Simulation summary

VW (Pm-3m) by PBEsol → ΔE$_{f}$ -0.08 eV per atom
H$_{2}$SiCO (I2$_{1}$2$_{1}$2$_{1}$, #24) by HSE06 → calculated E$_{g}$ 6.88 eV